trigonal Co6NiTa2V2 intermetallic (P3m1) by MACE-MPA-0 (machine-learned potential) => C44 45.82 GPa, ν (Hill average) 0.355, longitudinal wave velocity of the polycrystalline aggregate 5.399 km s⁻¹, polycrystalline transverse sound velocity 2.563 km s⁻¹, Debye temperature from elastic wave velocities 368.4 K
rhombohedral BaPtGe2 (barium platinum germanide) (R-3m) by MACE-MPA-0 (machine-learned potential) => C44 35.19 GPa, ν (Hill average) 0.338, longitudinal wave velocity of the polycrystalline aggregate 3.494 km s⁻¹, polycrystalline transverse sound velocity 1.728 km s⁻¹, Debye temperature from elastic wave velocities 199.4 K
trigonal AuLiKFrTe2 (P3m1) by PET-MAD-S 1.6 (machine-learned potential) => C44 11.14 GPa, ν (Hill average) 0.258, longitudinal wave velocity of the polycrystalline aggregate 2.700 km s⁻¹, polycrystalline transverse sound velocity 1.543 km s⁻¹, Debye temperature from elastic wave velocities 156.9 K
tetragonal Fe4Al3Ge (iron aluminum germanide) (P4/mmm) by PET-OMat-S (machine-learned potential) => C44 113.1 GPa, ν (Hill average) 0.279, longitudinal wave velocity of the polycrystalline aggregate 6.534 km s⁻¹, polycrystalline transverse sound velocity 3.617 km s⁻¹, Debye temperature from elastic wave velocities 525.9 K
rhombohedral Li2TeI6 (R-3) by PET-MAD-S 1.6+D3(BJ) (machine-learned potential) => C44 6.21 GPa, ν (Hill average) 0.230
rhombohedral TiNi4 intermetallic (R-3m) by PET-OMat-S (machine-learned potential) => C44 46.12 GPa, ν (Hill average) 0.362, longitudinal wave velocity of the polycrystalline aggregate 5.425 km s⁻¹, polycrystalline transverse sound velocity 2.526 km s⁻¹, Debye temperature from elastic wave velocities 372.1 K
tetragonal ordered AlAs0.8Sb0.2 (I-4) by PET-OMAD-S (machine-learned potential) => C44 46.26 GPa, ν (Hill average) 0.264, calculated Vickers hardness (empirical relation) 5.319 GPa, longitudinal wave velocity of the polycrystalline aggregate 5.346 km s⁻¹, polycrystalline transverse sound velocity 3.026 km s⁻¹, Debye temperature from elastic wave velocities 347.3 K
trigonal V2Li2SeTe3 (P3m1), 4 GPa by CHGNet 0.3.0 (machine-learned potential) => C44 26.11 GPa, ν (Hill average) 0.305, longitudinal wave velocity of the polycrystalline aggregate 3.132 km s⁻¹, polycrystalline transverse sound velocity 1.659 km s⁻¹, Debye temperature from elastic wave velocities 204.4 K